Simulation summary

With r2SCAN, we obtain for AgCrHfS4 (P2/m) an Ag 4d PDOS per atom integrated over occupied states of 9.8, an occupied Ag 4d band center relative to the valence band maximum of -3.27 eV, a Cr 3d PDOS per atom integrated over occupied states of 4.7, an occupied Cr 3d band center relative to the valence band maximum of -2.33 eV, a Hf 5d PDOS per atom integrated over occupied states of 2.6 and a S 3p PDOS per atom integrated over occupied states of 4.7.